{"compound": "Cu2Au3Sn", "space_group": "C2/m, No. 12", "method": "WC", "density of states within about 0.4 eV of the Fermi level [states/eV per atom]": 0.318}